Calculated properties

Formula	Space group	Case	Theory	Computed band gap Eg [eV]	experimental value
Hg5SSe4	#82	-	PBEsol+D3(BJ)	0.0	-
NaCd2GaSe4	I-4	-	DD-r2SCANH	2.4	-
Ga3In2Sb5	#44	-	mTASK	0.3	Ga0.6In0.4Sb (alloy, F-43m): band gap 0.4 eV (polycrystal, 300 K, electrical and optical)
barium nickel trioxide	#186	-	WC	1.1	-
CuAuCs4As2	#12	uniaxial strain ε = -1.5% along [100]	GGA-PBEsol	0.8	-
AgCuS2C2O6F6	#146	-	r2SCAN+rVV10	2.0	-
Mg2CdS2Se	#44	-	HSE06 hybrid DFT	3.0	-
CaTiO3	R-3	-	PBE0+SOC	6.2	CaTiO3 (Pnma): band gap 3.5 eV (powder)